First-principles data

CHF3 adsorbed on GaN(0001), with OH on three in four of the top Ga atoms and H2O on the rest, coverage 0.95 per nm², intact
functional: r2SCAN+rVV10
remark: the slab has an unscreened polarization field; the surface is metastable, as it has a lower form
shortest adsorbate-surface H(ads)···O(surf) contact (non-bonded): 2.13 Å
largest change in C-F bond length on adsorption: 0.018 Å
largest change in C-H bond length on adsorption: -0.001 Å